First-principles data

## CaCu3Co2Ge2O12 (Pn-3)
DFT (r2SCAN) results
calculated energy gap: 0.00 eV

## TlFeO2 (R32)
r2SCAN+U results
atomic volume: 16.1 Å³/atom

## BaMnFe$_3$ScO$_8$ (P3)
r2SCAN+U results
total magnetic moment per atom: 0.00 Bohr magnetons per atom

## intermetallic Cr$_3$Ru$_4$Zn (Im$\bar{3}$m)
DFT (r2SCAN) results
atomic volume: 13.3 Å³/atom

## tantalum osmium carbide TaOsC (P3m1)
DFT (r2SCAN) results
total magnetic moment per atom: 0.00 Bohr magnetons per atom

## aluminum molybdenum oxide Al$_2$MoO$_6$ (P2$_1$/c)
r2SCAN+rVV10 results
formation energy: -2.77 eV/atom

## zirconium platinum germanide ZrPtGe (Pnma), start: HSE06
G₀W₀@HSE06 with spin-orbit coupling results
G0W0 class margin: 1.10 eV
E$_{inv}$ (G0W0, negative for inverted bands): -2.17 eV
lasting inversion energy from one-shot GW: -1.10 eV

## intermetallic K$_3$Al$_2$Bi$_3$ (Cmcm)
the learned potential PET-MAD, at its own relaxed structure and not DFT's results
MLIP-relaxed volume: 36.78 Å³/atom
formation energy ΔE$_f$ with structures relaxed and evaluated by a machine-learned interatomic potential: -0.412 eV/atom
ML-potential decomposition energy (negative if stable, all structures relaxed with the same potential): -26 meV per atom

## FePd2Pt (P4/mmm)
DFT (r2SCAN) results
maximum magnetic moment on an individual atom: 3.56 Bohr magnetons
μ_0M_s: 0.92 T
unsigned degree of spin polarisation at E$_F$: 41 %
magnetic energy difference ΔE = E$_{other}$ − E$_{FM}$ (lowest-energy other order): 28 meV per magnetic atom

## cobalt palladium thallium arsenide CoPd$_9$Tl$_2$As$_2$ (Cmm2)
DFT-PBEsol results
formation energy: -0.28 eV/atom

## Cl6GeInRb (F-43m, #216)
DFT (r2SCAN) results
mass density: 3.34 g/cc
formation energy with respect to competing phases: 150 meV per atom
E$_{coh}$ per atom: 2.96 eV/atom

## AlGe3MoN5 (P63mc)
DFT (r2SCAN) results
atomic volume: 12.3 Å³/atom